Simulation summary

1. ScAg2Zn (space group P4mm), neutral Sc-on-Zn antisite, 32-atom cell: optPBE-vdW electronic density of states near the Fermi level (within about 0.4 eV) 0.681 states/eV per atom
2. V₃B₂ (space group #127), Ir substitutional on vanadium (12-fold site), 1 in every 18 substituted: DFT (LDA) electronic density of states near the Fermi level (within about 0.4 eV) 0.442 states/eV per atom
3. TiAl₅ (space group #12), Ga substitutional on Al (site 1 of 3), 1 in every 30 substituted: DFT-PBEsol electronic density of states near the Fermi level (within about 0.4 eV) 0.642 states/eV per atom
4. Sr₄CuPd₃ (space group #6): DFT-PBEsol electronic density of states near the Fermi level (within about 0.4 eV) 0.613 states/eV per atom, energy relative to the composition-weighted average of SrCu and SrPd in their R3̄m forms -39.22 meV atom⁻¹
5. ScHfZr₆ (space group #38): SCAN+rVV10 electronic density of states near the Fermi level (within about 0.4 eV) 0.898 states/eV per atom
6. Ca₃LaPt₈ (space group #1), neutral Ca vacancy (next to 3 Ca, 1 La and 12 Pt), periodic cell with 36 atoms: DFT-PBEsol electronic density of states near the Fermi level (within about 0.4 eV) 0.581 states/eV per atom
7. Lu₅ScZn₅Si (space group #35): DFT-r2SCAN electronic density of states near the Fermi level (within about 0.4 eV) 0.574 states/eV per atom, energy relative to the composition-weighted average of Sc₆Zn₅Si and Lu₆Zn₅Si in their Cmmm forms 5.937 meV atom⁻¹
8. VSi₂ (space group #70): DFT-PBEsol (remark: doubtful: the cell's symmetry or starting geometry may have kept it from a lower structure) electronic density of states near the Fermi level (within about 0.4 eV) 0.515 states/eV per atom
9. TiPdSi₂ (space group #123): DFT-PBEsol electronic density of states near the Fermi level (within about 0.4 eV) 0.517 states/eV per atom, G_H 24.20 GPa, VRH-averaged elastic modulus E 69.25 GPa, C11 185.4 GPa, C12 181.3 GPa, C13 131.9 GPa
10. ordered Zr₀.₅Ti₀.₅Te₂ (space group #10), Co substitutional on Ti, 1 in every 4 substituted: rVV10 electronic density of states near the Fermi level (within about 0.4 eV) 0.483 states/eV per atom
11. MoAs₂ (space group #36), neutral As vacancy (4-fold site), periodic cell with 36 atoms: DFT-PBEsol electronic density of states near the Fermi level (within about 0.4 eV) 0.411 states/eV per atom
12. SrCu₂O₃ (space group #65), P substitutional on O (6-fold site), 1 in every 18 substituted: DFT-HSE06 electronic density of states near the Fermi level (within about 0.4 eV) 0.216 states/eV per atom
13. Mo₃ReS₆Se₂ (space group #25), neutral Mo vacancy (next to 2 S and 4 Se), periodic cell with 24 atoms: DFT-r2SCAN electronic density of states near the Fermi level (within about 0.4 eV) 0.545 states/eV per atom
14. ordered Hf₀.₃₇₅Zr₀.₆₂₅N (space group #166), C substitutional on N (next to 3 Hf and 3 Zr), 1 in every 16 substituted: DFT-r2SCAN electronic density of states near the Fermi level (within about 0.4 eV) 0.298 states/eV per atom
15. A15 Mo₃Ge: SG4 electronic density of states near the Fermi level (within about 0.4 eV) 0.510 states/eV per atom
16. RhCo₃Al₄ (space group #123), Ru substitutional on Rh, 1 in every 4 substituted: WC electronic density of states near the Fermi level (within about 0.4 eV) 0.415 states/eV per atom
17. ZrTi₂N₄ (space group #63), Sb substitutional on Ti, 1 in every 12 substituted: r²SCAN+rVV10 electronic density of states near the Fermi level (within about 0.4 eV) 0.066 states/eV per atom
18. Ag3Sn (space group Pm-3m): DFT-HSE06 (remark: doubtful) electronic density of states near the Fermi level (within about 0.4 eV) 0.248 states/eV per atom
19. CrAu₁₂In₃ (space group #123), Ag substitutional on In (site 1 of 2), 1 in every 6 substituted: DFT-PBEsol electronic density of states near the Fermi level (within about 0.4 eV) 0.368 states/eV per atom, DOS spin polarization near E_F 0.51 %, total spin magnetic moment of the cell 8.464 μ_B, maximum atom-resolved spin moment 3.751 μ_B
20. RhIr2Te6 (space group C2/m): DFT-HSE06 electronic density of states near the Fermi level (within about 0.4 eV) 0.189 states/eV per atom
21. YZn2O6 (space group P-31m): r²SCAN-L electronic density of states near the Fermi level (within about 0.4 eV) 1.196 states/eV per atom
22. YAlGe (space group #139), Zn substitutional on Al, 1 in every 10 substituted: DFT-HSE06 electronic density of states near the Fermi level (within about 0.4 eV) 0.338 states/eV per atom
23. Ca₃AuAl₃Ge₂ (space group #157): DFT-PBEsol electronic density of states near the Fermi level (within about 0.4 eV) 0.220 states/eV per atom
24. Sr₃Si₅ (space group #157), neutral H interstitial, periodic cell with 24 atoms: MGGAC electronic density of states near the Fermi level (within about 0.4 eV) 0.251 states/eV per atom
25. Y₂ScTe₂ (space group #127): r²SCAN+SOC electronic density of states near the Fermi level (within about 0.4 eV) 0.878 states/eV per atom
26. Zn4CuAg3 (space group R-3m): DFT-PBEsol electronic density of states near the Fermi level (within about 0.4 eV) 0.265 states/eV per atom, frequency of the highest optical mode at Γ in the computed cell 227.8 cm-1, energy relative to the composition-weighted average of ZnAg and ZnCu in their Fd3̄m forms 21.27 meV atom⁻¹
27. WSi2C3 (space group P3m1), N substituting for C (next to 4 Si), 1 in 12: DFT-HSE06 electronic density of states near the Fermi level (within about 0.4 eV) 0.267 states/eV per atom
28. Hf4NiSi (space group P4/mcc), neutral Si-on-Ni antisite, 24-atom cell: v2-sregTM electronic density of states near the Fermi level (within about 0.4 eV) 0.858 states/eV per atom
29. MgLaAu₄Zn₂ (space group #166): DFT-PBEsol electronic density of states near the Fermi level (within about 0.4 eV) 0.417 states/eV per atom
30. Zr₁₀NiSnSb₄ (space group #5), neutral Sn on the Zr site (6-fold site), periodic cell with 32 atoms: HISS electronic density of states near the Fermi level (within about 0.4 eV) 0.560 states/eV per atom
31. Si₄C (space group #44): GFN1-xTB (tight binding) electronic density of states near the Fermi level (within about 0.4 eV) 0.067 states/eV per atom
32. ZrRhAl₅ (space group #123): r²SCAN+SOC electronic density of states near the Fermi level (within about 0.4 eV) 0.288 states/eV per atom